When MgZn2O3 (R3) (at 15 GPa) is calculated with DFT (PBEsol), the (V − V0)/V0 is -8.674 %. When ZnHgSSe (P3m1) (at 1 GPa) is calculated with r2SCAN meta-GGA, the (V − V0)/V0 is -1.587 %. When ZrWN₂ (P4/mmm) (at 4.5 GPa) is calculated with DFT (PBEsol), the (V − V0)/V0 is -1.346 %. We ran PBE+D3(BJ) on NbPCl (P6̄m2) (at 6 GPa) and found that its (V − V0)/V0 is -8.285 %. We ran DFT (PBE) on Li₂TaPO₆ (P4/m) (at 4 GPa) and found that its (V − V0)/V0 is -2.079 %. When Ca₂TiSnO₆ (P4/mmm) (at 3 GPa) is calculated with r2SCAN meta-GGA, the (V − V0)/V0 is -1.579 %. When TiMoS₄ (P6̄m2) (at 2 GPa) is calculated with PBE+D3(BJ), the (V − V0)/V0 is -3.635 %. We ran r2SCAN meta-GGA on Pd₃Cu₃Sn₂ (R3̄m) (at 4 GPa) and found that its (V − V0)/V0 is -2.508 %. When Rb₄PtPdF₁₂ (R3̄m) (at 6 GPa) is calculated with DFT (PBE), the (V − V0)/V0 is -19.28 %. We ran DFT (PBEsol) on InGaN₂ (R3̄m) (at 8 GPa) and found that its (V − V0)/V0 is -3.603 %. When GeSi2N4 (R3m) (at 16 GPa) is calculated with r2SCAN meta-GGA, the (V − V0)/V0 is -4.776 %. When Si₅C₄Sn (R3m) (at 4.5 GPa) is calculated with rev-vdW-DF2, the (V − V0)/V0 is -3.578 %.